Simulation summary

Compound	Space group	Case	Theory	Remark	Result
hydroxylated monoclinic ZrO2(-111), with 4.5 bridging OH per nm²	-	HfCl4 adsorbed on a full inhibitor layer of (dimethylamino)trimethylsilane (bound by SiMe3(NMe2) + H* → SiC3H9* + C2H7N; 3.0 per nm²), 1.33 nm² cell, gas at 10 Pa	transition-state theory on r2SCAN+rVV10	not checked against measurements; with estimated vibrations	log10 of the equilibrium fractional coverage of the molecular (non-dissociated) precursor state at 250 °C, ignoring its reactions -10.1
an O vacancy with 2 Al in place of Zr and Hf beside it near the interface of orthorhombic Hf0.5Zr0.5O2(100) on amorphous SiO2	-	0.7 Å into the orthorhombic Hf0.5Zr0.5O2 from interface 1	DFT (r2SCAN)	one site in one model; shallow levels aren't counted	stable charge across the gap of orthorhombic Hf0.5Zr0.5O2 0.00 e
C at the Σ3 (112)[1-10] symmetric tilt grain boundary (coherent twin) in bcc Mo	-	interstitial, 2.74 solute atoms per nm²	LAK + Landauer transport	the same calculation in r2SCAN missed its lab check on pure metals' clean boundaries; may not be converged	ΔγGB (specific resistance change from the clean GB) 0.161 fΩ m²; resistance-area product 0.828 fΩ m²; mean electron reflection probability 48.9 %; Landauer G/A 0.5902 ×10¹⁵ S/m²
CaF2-type cobalt disilicide	-	complex formed by a missing Co atom and substitutional Al on the Co site, in the lowest-lying minimum on its diffusion path	RPBE	a rival form or path lies close; not checked against measurements	V_rel 5.4 Å^3
α-cristobalite SiO2(101) with 4.9 NH2 per nm²	-	band of the C-H stretch of CH2 bonded to C and N (mixed with the antisymmetric C-H stretch of CH3 bonded to C; the higher in wavenumber of 2 such; one mode per cell) at the reacting site after the step N-H* + Hf(NEtMe)4 → N-Hf(NEtMe)3* + HNEtMe, 1.6 nm² cell	DFT (PBEsol)	not checked against measurements; one of several forms of this termination; the product may have lower forms	out-of-plane IR intensity per cell 3.8 km/mol
amorphous In-Ga-Zn oxide (In:Ga:Zn = 2:1:2)	-	In atom (bonded to 6 O; 2.67 Å from the defect) at interstitial H (charge +1; as a hydroxyl; nearest metals In at 2.6 Å, In at 2.7 Å, Zn at 2.7 Å, Zn at 2.8 Å and Zn at 3.0 Å)	HSE06 on r2SCAN geometries	such values missed their lab check, which had only other elements; a learned potential made the glass	¹¹⁵In C_Q 150 MHz
amorphous In-Ga-Zn-O (In:Ga:Zn = 2:3:1)	-	In atom (bonded to 5 O; 3.95 Å from the defect) at interstitial H (charge +1; as a hydroxyl; nearest metals Ga at 2.4 Å, In at 2.6 Å, In at 2.9 Å, Zn at 3.0 Å and Ga at 3.1 Å)	DFT (r2SCAN)	such values missed their lab check, which had only other elements; a learned potential made the glass; includes a lasting rearrangement of the glass; the sign means little, as η is near 1	¹¹⁵In C_Q -208 MHz; η (EFG) 0.91
MoSSe/WSe2 heterobilayer with AbA CbC stacking (top layer S-Mo-Se from the bottom up)	-	stacking written from the bottom layer up, anion sites capitalized, lattice mismatch fully accommodated by strain	rev-vdW-DF2	not checked against measurements; sensitive to the choice of valence shells	energy relative to AbA BaB stacking 18.24 meV per unit cell; interlayer gap Δz between the interfacial atomic planes 3.136 Å
Br in place of one Si atom 2.7 Å below the Si-terminated IrSi(011) surface	-	axes b < a < c	BEEF-vdW on rescaled rev-vdW-DF2 geometries	the same calculation in rev-vdW-DF2 missed its lab check on pure metals; a whole plane shifted sideways, so it may depend on the slab's size; reference state: a whole plane shifted sideways, so it may depend on the slab's size	impurity segregation energy, E(this site) − E(same site type 4.5 Å deep) 0.58 eV
Si adatom on the Si-terminated (110) surface of CrB-type LuSi	-	bulk-truncated surface, most stable termination	RPBE	not checked against measurements; uses lower magnetic states in which it wasn't relaxed	effective formation energy with chemical potentials set by the stoichiometric bulk crystal at 300 °C 0.52 eV
an O vacancy near the interface of monoclinic HfO2(001) on amorphous SiO2	-	3.4 Å into the monoclinic HfO2 from interface 1, at a site bonded to 3 Hf	hybrid DFT (HSE06)	one site in one model; the defect moves or rebonds away from this site; this method missed its lab check	ε(+2/0) − E_VBM (monoclinic HfO2) 4.41 eV; energy of the monoclinic HfO2 CBM above the (+2/0) defect transition level 1.27 eV; Et − Ev (+2/0), a-SiO2 4.96 eV; (+2/0) charge transition level below the CBM of amorphous SiO2 2.51 eV
*CH2CO + *O → *CHCO + *OH on Co(0001)	-	-	rev-vdW-DF2	-	length of the breaking C-H bond in the transition state 1.47 Å; r(H···O) of the newly forming bond in the transition structure 1.25 Å; imaginary frequency of the transition state (magnitude, rigid slab) 1510 1/cm; net Bader charge of the adsorbate at the transition state -1.50 e; zero-point vibrational energy correction to the forward reaction barrier -0.15 eV
intermediate for Si-O bond breaking in aqueous HF etching of SiO2 (cluster model Si(OH)3-OSiH3)	-	no further explicit waters, etchant at 1 mol/L, associative path; at this point: adduct	B3LYP-D4/C-PCM	-	interatomic distance r(Si-O) for the bond to the departing group 1.641 Å; new-bond length d(Si–F) 1.682 Å; angle between the newly formed bond and the leaving-group bond 97 degrees
ilmenite polymorph of LaGaO3	-	vanishing stress tensor	HSE06 on r2SCAN+rVV10 geometries	not checked against measurements; the ilmenite-type cell is probably only metastable; the ilmenite-type cell's phonons weren't tested	ΔE vs. perovskite 1039.3 meV per formula unit
interstitial H in amorphous In-Ga-Zn oxide (In:Ga:Zn = 2:1:1)	-	171-atom sample no. 2	HSE06 (relaxed in HSE06) + transition-state theory with r2SCAN prefactors	a learned potential made the glass; the activation energy is too high, to judge by measurements	log₁₀ Dq (cm² s⁻¹), q = +1, at 100 °C -17.5; log₁₀ Dq (cm² s⁻¹), q = +1, at 200 °C -14.1; log₁₀ Dq (cm² s⁻¹), q = +1, at 300 °C -12.0; log₁₀ Dq (cm² s⁻¹), q = +1, at 400 °C -10.5
h-BN	P63/mmc	vacancy of B next to interstitial H, at the measured lattice, charge -1, spin 1/2, about C2v symmetry, nucleus: B with 3 N at 1.44 to 1.45 Å, 3.78 Å from the atom with the most spin, mean of 2 alike	hybrid DFT (HSE06)	in a test radical the isotropic part was over 25% off the all-electron value	¹¹B Fermi contact term A_iso 5.16 MHz; dipolar hyperfine coupling T of ¹¹B (A∥ = a_iso + 2T) 0.77 MHz
reaction CO* → C* + O* on Si-terminated tetragonal MoSi2(112)	-	-	RPBE//rev-vdW-DF2	the surface itself rearranges	activation energy from the adsorbed reactant 1.02 eV; apparent activation barrier, referenced to the gas-phase reactant 0.71 eV
N_O in amorphous In-Ga-Zn-O (In:Ga:Zn = 1:4:1)	-	per-site values, averaged	DFT (r2SCAN)	a learned potential made the glass; not checked against measurements, and a related check on crystals missed; a single hole may be bound too weakly	effective correlation energy U_eff 0.31 eV
amorphous In-Ga-Zn-O (In:Ga:Zn = 1:3:6)	-	O atom (neighbours Ga at 1.90 Å (which has 3 O), Zn at 1.93 Å (4 O), Zn at 1.99 Å (4 O), Zn at 2.28 Å (5 O); 2.73 Å from the defect) at an O vacancy (charge +1; the missing O was bonded to 2 Ga and 1 Zn; nearest metals Ga at 1.8 Å, Zn at 2.2 Å, Ga at 2.3 Å, Zn at 3.1 Å and Ga at 3.1 Å)	HSE06 on r2SCAN geometries	not checked against measurements; a learned potential made the glass; it may ionize in a larger cell; this form is never the stable one in HSE06	one-third of the trace of the ¹⁷O hyperfine tensor -81.0 MHz; smallest-magnitude principal component of the oxygen-17 hyperfine interaction -69.0 MHz; intermediate-magnitude principal value of the ¹⁷O hyperfine tensor -70.0 MHz; ¹⁷O HFC tensor principal value of greatest magnitude -103 MHz
wurtzite AlN	P63mc	N on Al's site, charge 0, Cs symmetry	PBEsol at r2SCAN's lattice	-	⟨d(N–N)⟩ over 3 N neighbors of the defect N 1.535 Å
gas-phase dissociation TiCpMe⁺ → TiCp⁺ + CH3	-	-	ωB97M-V//ωB97X-D3(BJ)	not checked against measurements	E_diss at 0 K 2.25 eV
otherwise H-covered Si(001)-2×1 with rebonded SB steps	-	reaction SiH3Cl(g) → SiH3* + Cl* (dissociative adsorption) at two neighbouring rebonded atoms at a step's foot (bare Si and bare Si), 4.73 nm² cell	transition-state theory on r2SCAN+rVV10	this method missed its lab check on barriers	log10 k_ads→TS (k in s⁻¹) at 800 °C 10.5
substitutional H on the O site in the TiN(001)/m-HfO2(010)/TiN(001) MIM stack, O-rich by 7.5 per nm²	-	d = 2.0 Å from the electrode's outermost plane, interface 1, 1 Hf + 1 Ti coordination, 9.4×10¹³ cm^-2	DFT (PBEsol)	one site in one model; the defect moves or rebonds away from this site; includes a wider rearrangement of the stack; another form of the defect shifts it differently; only its sign was checked against measurements	change in electron barrier height, ΔΦB,n (positive = higher EWF) -0.07 eV
HfO2, tetragonal, S.G. P42/nmc	-	on a (111) polar-phase template at 0% epitaxial strain, each phase in its own minimum-energy orientation	DFT (PBEsol)	not checked against measurements	average ion-clamped dielectric constant ε∞ 5.18
4H-silicon carbide	P63mc, no. 186	Co interstitial defect, 4H polytype, charge +1, spin 1, about C3v symmetry, nucleus: Si with 4 C at 1.81 to 1.98 Å and 1 Co at 2.12 Å, 2.12 Å from the atom with the most spin, mean of 3 alike	hybrid DFT (HSE06)	-	spin density integrated over the atom's Voronoi cell 0.006 electrons; s-orbital spin population in the atom's PAW sphere -0.001 electrons; p contribution to the site's PAW-sphere spin magnetisation 0.009 electrons; d-orbital spin population in the atom's PAW sphere -0.004 electrons
amorphous In-Ga-Zn oxide (In:Ga:Zn = 1:2:1)	-	O atom (bonded to 1 In, 2 Ga and 1 Zn; to 1 In and 2 Ga without the defect; 3.94 Å from the defect) at an O vacancy (charge +2; the missing O was bonded to 3 In; nearest metals In at 2.3 Å, In at 2.5 Å, In at 2.7 Å, Ga at 3.3 Å and Ga at 3.9 Å)	HSE06 on r2SCAN geometries	such values missed their lab check; a learned potential made the glass	¹⁷O C_Q -4.47 MHz
attack of HF2⁻, accompanied by NH4⁺, that cleaves the Si–O bond of Si(OSiH3)2(OH)-OSiH3 (a molecular model of SiO2) in water	-	reactants plus 3 explicit H2O, preformed etchant complex conc. 1 M, associative mechanism	ωB97M-V/SMD//B3LYP-D4	this method missed its lab check	Gibbs energy of activation at 25 °C taken as the largest increase from the reactants or any preceding minimum 56.1 kJ mol⁻¹; log₁₀(k_TST/s⁻¹) per bond (25 °C, [preassociated etchant] = 1 M) 3.0
gas-phase ligand-exchange reaction TaI5 + Al(CH3)3 → Ta(CH3)I4 + Al(CH3)2I	-	-	collision theory for hard spheres 5 Å across	not checked against measurements; no saddle was found, and the real rate may be far lower; one step's saddle wasn't found in DFT	log10 of an upper limit on the rate constant (cm³ molecule⁻¹ s⁻¹) at 100 °C in the high-pressure limit -9.6; log10 of an upper limit on the rate constant (cm³ molecule⁻¹ s⁻¹) at 200 °C in the high-pressure limit -9.5; log10 of an upper limit on the rate constant (cm³ molecule⁻¹ s⁻¹) at 300 °C in the high-pressure limit -9.5; log10 of an upper limit on the rate constant (cm³ molecule⁻¹ s⁻¹) at 400 °C in the high-pressure limit -9.4
the reaction CH3N(CH)CH2CN(CH)CH3* → CH3N(CH)CCH2* + CH3NCH* on Al/Co-terminated CoAl(110)	-	-	harmonic transition-state theory on optB88-vdW//rev-vdW-DF2	the same calculation in rev-vdW-DF2 missed its lab check on barriers	log10 of the forward rate constant in s⁻¹ at 200 °C 8.1; log10 of the forward rate constant in s⁻¹ at 300 °C 9.0; log10 of the forward rate constant in s⁻¹ at 400 °C 9.6; log10 of the backward rate constant in site⁻¹ s⁻¹ at 300 °C and unit coverages -0.8
C11b Ti2Pd	-	after r2SCAN structural relaxation	LAK + Boltzmann transport with a constant mean free path	the same calculation in r2SCAN missed its lab check	low-field Hall coefficient R0 for H ∥ a at T = 295 K 0.700 ×10⁻¹⁰ m³/C; low-field ordinary Hall coeff. (295 K, B ∥ c, n-type negative) -0.245 ×10⁻¹⁰ m³/C; ordinary ⟨RH⟩ (295 K, B → 0, orientation average) 0.385 ×10⁻¹⁰ m³/C
yttrium nickel silicide (YNi2Si2)	I4/mmm, no. 139	-	LAK	not checked against measurements	ρ₀λ product along a (constant mean free path approximation) 11.7 ×10⁻¹⁶ Ω m²; product of bulk resistivity and electron mean free path for current along c, with constant mean free path 8.60 ×10⁻¹⁶ Ω m²; (ρ₀λ)_avg, average over transport directions, constant mean free path 10.4 ×10⁻¹⁶ Ω m²
non-crystalline InGaZnO4 formed by cooling at 270 kelvin per picosecond	-	In atom (bonded to 6 O at 2.10 to 2.57 Å), undefected host, quenched structure no. 6	LAK on r2SCAN geometries	such values missed their lab check, which had only other elements; a learned potential made the glass	¹¹⁵In C_Q 151 MHz